Simulation summary

| formula | case | method | remark | result |
|---|---|---|---|---|
| elementary step *HI + *O → *OH + *I on the Ni-terminated (100) surface of δ-phase Ni₂Si (b < a < c setting) | - | harmonic transition-state theory on rev-vdW-DF2 | this method missed its lab check on barriers | log10 of the forward rate constant in s⁻¹ at 200 °C, per site at unit coverages 11.8; log10 of the forward rate constant in s⁻¹ at 300 °C, per site at unit coverages 11.8; log10 of the forward rate constant in s⁻¹ at 400 °C, per site at unit coverages 11.9; log10(k_rev/s⁻¹) at 300 °C, per site at unit coverages -0.5 |
| elementary step CH₃CHCHC* → CH₂CHCHC* + H* at the Al/Rh-terminated (110) surface of RhAl | - | harmonic transition-state theory on optB88-vdW//rev-vdW-DF2 | the same calculation in rev-vdW-DF2 missed its lab check on barriers; the barrier may be far too high, as the path may not begin at the reactant's lowest pose | log₁₀ of the forward rate constant k_f (s⁻¹) at 200 °C 5.7; log₁₀ of the forward rate constant k_f (s⁻¹) at 300 °C 6.9; log₁₀ of the forward rate constant k_f (s⁻¹) at 400 °C 7.9; log10(k_rev/s⁻¹) at 300 °C, per site at unit coverages 7.4 |
| CHCHC* dissociation to CCHC* + H* on C/Rh(111) with 4.0 C atoms/nm² | simulation cell of 1.01 nm² in the surface plane | harmonic transition-state theory on optB88-vdW//rev-vdW-DF2 | the same calculation in rev-vdW-DF2 missed its lab check on clean surfaces' barriers; the layer rearranges into a higher form than its reference, and a lower one may exist | log₁₀ of the forward rate constant k_f (s⁻¹) at 200 °C 5.3; log₁₀ of the forward rate constant k_f (s⁻¹) at 300 °C 6.7; log₁₀ of the forward rate constant k_f (s⁻¹) at 400 °C 7.6; log10(k_rev/s⁻¹) at 300 °C, per site at unit coverages 9.2 |
| loss of one F atom from adsorbed SiClF₂ to the surface, forming SiClF* and F*, on Si-terminated Mo₃Si(110) | - | harmonic transition-state theory on RPBE//rev-vdW-DF2 | - | log₁₀ of the forward rate constant k_f (s⁻¹) at 200 °C 6.7; log₁₀ of the forward rate constant k_f (s⁻¹) at 300 °C 7.8; log₁₀ of the forward rate constant k_f (s⁻¹) at 400 °C 8.6; log10(k_rev/s⁻¹) at 300 °C, per site at unit coverages 10.9 |
| Ta(NH₂)I₂(ads) → Ta(NH₂)I(ads) + I(ads) on ε-TaN(10-11) (N termination) | - | harmonic transition-state theory on r2SCAN+rVV10//rev-vdW-DF2 | the same calculation in rev-vdW-DF2 missed its lab check on barriers | log₁₀ of the forward rate constant k_f (s⁻¹) at 200 °C 11.1; log₁₀ of the forward rate constant k_f (s⁻¹) at 300 °C 11.3; log₁₀ of the forward rate constant k_f (s⁻¹) at 400 °C 11.4; log10(k_rev/s⁻¹) at 300 °C, per site at unit coverages 6.0 |
| splitting of surface-bound NH₃ into surface-bound NH₂ and one H adatom on Mo(110) with C6H5C2H5 preadsorbed at an areal density of 1.7 nm⁻² | 1.75 nm² cell, PhEt: ethylbenzene | harmonic transition-state theory on rev-vdW-DF2 | this method missed its lab check on clean surfaces' barriers; the search may have missed a lower arrangement of the layer | log₁₀ of the forward rate constant k_f (s⁻¹) at 200 °C 6.9; log₁₀ of the forward rate constant k_f (s⁻¹) at 300 °C 7.8; log₁₀ of the forward rate constant k_f (s⁻¹) at 400 °C 8.5; log10(k_rev/s⁻¹) at 300 °C, per site at unit coverages -0.9 |
| reaction Ni(CH2CCH2)(Cp)* → Ni(Cp)* + CH2CCH2* on Si-terminated NiSi2(111) | - | harmonic transition-state theory on RPBE//rev-vdW-DF2 | the barrier may be far too high, as the path may not begin at the reactant's lowest pose | log₁₀ of the forward rate constant k_f (s⁻¹) at 200 °C 6.8; log₁₀ of the forward rate constant k_f (s⁻¹) at 300 °C 8.0; log₁₀ of the forward rate constant k_f (s⁻¹) at 400 °C 8.8; log10(k_rev/s⁻¹) at 300 °C, per site at unit coverages 2.5 |
| decomposition of adsorbed Al(CH₃CH(CH₂)CH₃)3I to adsorbed Al(CH₃CH(CH₂)CH₃)3 and an adsorbed I atom on the Al-terminated (001) surface of θ-CuAl₂ | - | harmonic transition-state theory on r2SCAN+rVV10//rev-vdW-DF2 | the same calculation in rev-vdW-DF2 missed its lab check on barriers | log₁₀ of the forward rate constant k_f (s⁻¹) at 200 °C 7.3; log₁₀ of the forward rate constant k_f (s⁻¹) at 300 °C 8.2; log₁₀ of the forward rate constant k_f (s⁻¹) at 400 °C 8.9; log10(k_rev/s⁻¹) at 300 °C, per site at unit coverages 5.6 |
| the reaction AlH(Me-amd)* → Al(Me-amd)* + H* on Al/Ni-terminated NiAl(110) | Me-amd: N,N'-dimethylacetamidinate | harmonic transition-state theory on optB88-vdW//rev-vdW-DF2 | the same calculation in rev-vdW-DF2 missed its lab check on barriers | log₁₀ of the forward rate constant k_f (s⁻¹) at 200 °C 11.8; log₁₀ of the forward rate constant k_f (s⁻¹) at 300 °C 12.1; log₁₀ of the forward rate constant k_f (s⁻¹) at 400 °C 12.3; log10(k_rev/s⁻¹) at 300 °C, per site at unit coverages 11.5 |
| the reaction H2* + Cl* → HCl* + H* on Si-terminated PtSi(011) (axes b < a < c) | - | harmonic transition-state theory on optB88-vdW//rev-vdW-DF2 | the same calculation in rev-vdW-DF2 missed its lab check on barriers | log10 of the forward rate constant in s⁻¹ at 200 °C, per site at unit coverages -2.7; log10 of the forward rate constant in s⁻¹ at 300 °C, per site at unit coverages -0.6; log10 of the forward rate constant in s⁻¹ at 400 °C, per site at unit coverages 0.9; log10(k_rev/s⁻¹) at 300 °C, per site at unit coverages 7.8 |
| dissociation of adsorbed SiH₂Cl into SiH₂* and Cl* on Si-terminated C54 TiSi₂(111) | - | harmonic transition-state theory on r2SCAN+rVV10//rev-vdW-DF2 | the same calculation in rev-vdW-DF2 missed its lab check on barriers | log₁₀ of the forward rate constant k_f (s⁻¹) at 200 °C 10.7; log₁₀ of the forward rate constant k_f (s⁻¹) at 300 °C 11.0; log₁₀ of the forward rate constant k_f (s⁻¹) at 400 °C 11.2; log10(k_rev/s⁻¹) at 300 °C, per site at unit coverages 10.6 |
| reaction NH* → H* + N* on Ni/Si-terminated NiSi(010) (axes b < a < c) | - | harmonic transition-state theory on r2SCAN+rVV10//rev-vdW-DF2 | the same calculation in rev-vdW-DF2 missed its lab check on barriers | log₁₀ of the forward rate constant k_f (s⁻¹) at 200 °C -1.1; log₁₀ of the forward rate constant k_f (s⁻¹) at 300 °C 1.4; log₁₀ of the forward rate constant k_f (s⁻¹) at 400 °C 3.2; log10(k_rev/s⁻¹) at 300 °C, per site at unit coverages 1.4 |
| dissociation step *CHCCHCCHCO → *CHCCHCCH + *CO on the (0001) facet of Ru | - | harmonic transition-state theory on optB88-vdW//rev-vdW-DF2 | the same calculation in rev-vdW-DF2 missed its lab check on barriers | log₁₀ of the forward rate constant k_f (s⁻¹) at 200 °C 4.0; log₁₀ of the forward rate constant k_f (s⁻¹) at 300 °C 5.7; log₁₀ of the forward rate constant k_f (s⁻¹) at 400 °C 6.9; log10(k_rev/s⁻¹) at 300 °C, per site at unit coverages 1.8 |
| iPr-amd* + NH₃* → HiPr-amd* + NH₂* on the Cu(111) surface | HiPr-amd: N,N'-diisopropylacetamidine, iPr-amd: N,N'-diisopropylacetamidinate | harmonic transition-state theory on rev-vdW-DF2 | this method missed its lab check on barriers | log10 of the forward rate constant in s⁻¹ at 200 °C, per site at unit coverages 3.9; log10 of the forward rate constant in s⁻¹ at 300 °C, per site at unit coverages 5.2; log10 of the forward rate constant in s⁻¹ at 400 °C, per site at unit coverages 6.1; log10(k_rev/s⁻¹) at 300 °C, per site at unit coverages 9.0 |
| reaction Co(tmeda)(C2H5)Cl* + H* → Co(tmeda)Cl* + C2H6* on Al/Co-terminated CoAl(110) | tmeda: tetramethylethylenediamine | harmonic transition-state theory on RPBE//rev-vdW-DF2 | the program warned about an electronic state | log10 of the forward rate constant in s⁻¹ at 200 °C, per site at unit coverages 0.3; log10 of the forward rate constant in s⁻¹ at 300 °C, per site at unit coverages 2.6; log10 of the forward rate constant in s⁻¹ at 400 °C, per site at unit coverages 4.2; log10(k_rev/s⁻¹) at 300 °C, per site at unit coverages -11.3 |
| the reaction CH3O* → HCHO* + H* on Si-terminated CoSi2(111) | - | harmonic transition-state theory on RPBE//rev-vdW-DF2 | - | log₁₀ of the forward rate constant k_f (s⁻¹) at 200 °C -0.3; log₁₀ of the forward rate constant k_f (s⁻¹) at 300 °C 1.8; log₁₀ of the forward rate constant k_f (s⁻¹) at 400 °C 3.2; log10(k_rev/s⁻¹) at 300 °C, per site at unit coverages 8.0 |
| reaction cyclo[C(CH3)CH2CH2CHCH]* → MeCpH* + H* on Ir(111) | MeCpH: 1-methylcyclopentadiene | harmonic transition-state theory on rev-vdW-DF2 | this method missed its lab check on barriers | log₁₀ of the forward rate constant k_f (s⁻¹) at 200 °C 10.8; log₁₀ of the forward rate constant k_f (s⁻¹) at 300 °C 11.1; log₁₀ of the forward rate constant k_f (s⁻¹) at 400 °C 11.4; log10(k_rev/s⁻¹) at 300 °C, per site at unit coverages 5.7 |
| elementary step SiH₃CH₃* → SiH₂CH₃* + H* at the Co/Si-terminated (100) surface of CoSi | - | harmonic transition-state theory on optB88-vdW//rev-vdW-DF2 | the same calculation in rev-vdW-DF2 missed its lab check on barriers; it probably has a faster way to split | log₁₀ of the forward rate constant k_f (s⁻¹) at 200 °C 11.3; log₁₀ of the forward rate constant k_f (s⁻¹) at 300 °C 11.6; log₁₀ of the forward rate constant k_f (s⁻¹) at 400 °C 11.9; log10(k_rev/s⁻¹) at 300 °C, per site at unit coverages 9.9; common logarithm of the reaction probability per molecule striking the surface from the gas at 300 °C 0.0 |
| Al(CH₃)₃F* → Al(CH₃)₂F* + CH₃* reaction on aluminum-terminated γ-TiAl(110) | - | harmonic transition-state theory on r2SCAN+rVV10//rev-vdW-DF2 | the same calculation in rev-vdW-DF2 missed its lab check on barriers; the slab's lower magnetic state isn't used | log₁₀ of the forward rate constant k_f (s⁻¹) at 200 °C 10.2; log₁₀ of the forward rate constant k_f (s⁻¹) at 300 °C 10.5; log₁₀ of the forward rate constant k_f (s⁻¹) at 400 °C 10.7; log10(k_rev/s⁻¹) at 300 °C, per site at unit coverages 7.1 |
| the reaction W(CH2)* → W* + CH2* on W(110) | - | harmonic transition-state theory on RPBE//rev-vdW-DF2 | - | log₁₀ of the forward rate constant k_f (s⁻¹) at 200 °C 10.4; log₁₀ of the forward rate constant k_f (s⁻¹) at 300 °C 10.8; log₁₀ of the forward rate constant k_f (s⁻¹) at 400 °C 11.1; log10(k_rev/s⁻¹) at 300 °C, per site at unit coverages 7.2 |
| loss of one H atom from adsorbed NbH₂ to the surface, forming NbH* and H*, on Si-terminated NbSi₂(10-12) | - | harmonic transition-state theory on rev-vdW-DF2 | this method missed its lab check on barriers; the surface itself rearranges | log₁₀ of the forward rate constant k_f (s⁻¹) at 200 °C 8.6; log₁₀ of the forward rate constant k_f (s⁻¹) at 300 °C 9.4; log₁₀ of the forward rate constant k_f (s⁻¹) at 400 °C 10.0; log10(k_rev/s⁻¹) at 300 °C, per site at unit coverages 9.8 |
| reaction Al(C₂H₅)₂* + RuCl₂(CO)₃* → Al(C₂H₅)₂Cl* + RuCl(CO)₃* on the Al-terminated RuAl(100) surface | - | harmonic transition-state theory on r2SCAN+rVV10//rev-vdW-DF2 | the same calculation in rev-vdW-DF2 missed its lab check on barriers; close to its periodic image, so may depend on the cell's size; no saddle, as the path falls straight to the products | log10 of the forward rate constant in s⁻¹ at 200 °C, per site at unit coverages 5.8; log10 of the forward rate constant in s⁻¹ at 300 °C, per site at unit coverages 6.6; log10 of the forward rate constant in s⁻¹ at 400 °C, per site at unit coverages 7.2; log10(k_rev/s⁻¹) at 300 °C, per site at unit coverages -4.1 |
| elementary step CH₃Cl* → CH₃* + Cl* at the Al/Ir-terminated (110) surface of IrAl | - | harmonic transition-state theory on optB88-vdW//rev-vdW-DF2 | the same calculation in rev-vdW-DF2 missed its lab check on barriers | log₁₀ of the forward rate constant k_f (s⁻¹) at 200 °C 5.4; log₁₀ of the forward rate constant k_f (s⁻¹) at 300 °C 6.9; log₁₀ of the forward rate constant k_f (s⁻¹) at 400 °C 8.0; log10(k_rev/s⁻¹) at 300 °C, per site at unit coverages -2.7; common logarithm of the reaction probability per molecule striking the surface from the gas at 300 °C -4.9 |
| SiIN(CH₃)₂(a) → N(CH₃)₂(a) + SiI(a) at the Si-terminated MoSi₂(112) surface, tetragonal polymorph | - | harmonic transition-state theory on optB88-vdW//rev-vdW-DF2 | the same calculation in rev-vdW-DF2 missed its lab check on barriers | log₁₀ of the forward rate constant k_f (s⁻¹) at 200 °C 11.2; log₁₀ of the forward rate constant k_f (s⁻¹) at 300 °C 11.5; log₁₀ of the forward rate constant k_f (s⁻¹) at 400 °C 11.8 |